DFT results

harmonic transition-state theory on RPBE//rev-vdW-DF2 predicts that splitting of chemisorbed SiF2N(CH3)2 into adsorbed SiFN(CH3)2 and a fluorine adatom on Si-terminated Mo3Si(110) has a log10 k_fwd (s⁻¹) at 200 °C of 3.8, a log10 k_fwd (s⁻¹) at 300 °C of 5.4, a log10 k_fwd (s⁻¹) at 400 °C of 6.5 and a log10 k_b (s⁻¹ per site, unit coverages) at 300 °C of 8.6. DFT (r2SCAN) predicts that P-doped Cu(111)/bcc Ta(110) coincidence interface (most stable site, one solute atom per 0.78 nm², matched at 14:10 surface cells, rotated by 10.2°, Ta strained by 3.1% and -2.7%) (remark: an idealized interface, with no sites tried inside the Ta) has a minimum P-Cu distance from the solute of 2.28 Å, a minimum P-Ta distance from the solute of 2.49 Å, a Bader charge of solute P of -0.95 e and a Voronoi atomic volume of segregated P of 13.1 Å3. PBE0-D3(BJ) gives gaseous ZnBr2 a dipole moment (magnitude) of 0.00 D, a HOMO energy of -8.56 eV, a calculated HOMO-LUMO gap of 6.74 eV, a zero-point vibrational energy (ZPVE) of 4.8 kJ/mol and a S⦵ at 298 K of 295 J/(mol K). DFT (r2SCAN) predicts that the three-layer twin on (111) in ZnS (space group F-43m) (both faces together) (remark: not checked against measurements) has a planar fault energy of 11.7 mJ/m² and an unrelaxed fault energy of 12.1 mJ/m². DFT (r2SCAN) gives vacancy-assisted cobalt migration in HfN (space group Fm-3m) (on Hf's site, paired with a vacancy of Hf) (remark: not checked against measurements; activation energies built on it missed their lab check) a 3D migration barrier of 3.37 eV and an E_saddle,max (solute hops) − E_min (solute–vacancy pair) of 3.37 eV. scalar-relativistic LDA gives an isolated system of one neutral germanium atom and one neutral tin atom (lowest electronic state found, head-on collision, by centre-of-mass energy) (remark: not checked against measurements) a closest-approach distance at 1000 eV of 0.646 Å and a closest-approach distance at 3000 eV of 0.462 Å. ωB97M-V//ωB97X-D3(BJ) predicts that the reaction GeCl3I⁺(g) → GeCl3⁺(g) + I(g) (remark: not checked against measurements) has a reaction energy for dissociation at 0 K of 1.09 eV. HSE06//r²SCAN+rVV10 predicts that fluorinated monoclinic HfO2(001), with 7.6 bridging F per nm², after replacing 0.9 O per nm² by 2 F each (1.05 nm² cell) (remark: a rebuilt layer, which a real surface needn't reach; the starting surface has a lower form) has a slab VBM vs. vacuum of -9.14 eV and a conduction band minimum of the slab relative to vacuum of -3.21 eV.